Computed values

* FeNiB<sub>2</sub> (space group Amm2, #38): DFT (PBEsol) density of states within about 0.2 eV of the Fermi level 0.449 states/eV per atom, mean Fermi velocity 3.069 10⁵ m/s, spin polarisation near the Fermi level 5.89 %, largest spin moment on one atom 0.982 μB
* NaFeHfTe<sub>4</sub> (space group Cm, #8): DFT-LDA density of states within about 0.2 eV of the Fermi level 0.898 states/eV per atom, spin polarisation near the Fermi level -51.20 %, largest spin moment on one atom 1.505 μB
* Zr<sub>2</sub>HgGa (space group P4/mmm, #123): DFT (PBEsol) density of states within about 0.2 eV of the Fermi level 0.730 states/eV per atom, mean Fermi velocity 4.064 10⁵ m/s
* 1T-TiSe2 (space group P-3m1), at 0.5 GPa: MS-PBEl density of states within about 0.2 eV of the Fermi level 0.234 states/eV per atom, mean Fermi velocity 3.403 10⁵ m/s